[transition-state theory on r2SCAN+rVV10] (-111) facet of monoclinic HfO2 bearing 2.3 terminal and 6.9 bridging chlorine atoms per square nanometer, reaction Cl* + aniline → NHPh* + HCl, 1.31 nm² periodic slab, gas held at 10 Pa (remark: this method missed its lab check on sticking probabilities; a lower path may exist; includes the strain of a crowded layer; the saddle may be that of another motion): log10 of the net rate per site in s⁻¹, ignoring competing reactions (150 °C) = -12.7, log10 of the net rate per site in s⁻¹, ignoring competing reactions (250 °C) = -10.6, log10 of the net rate per site in s⁻¹, ignoring competing reactions (350 °C) = -9.1, log10 of the net rate per site in s⁻¹, ignoring competing reactions (450 °C) = -8.1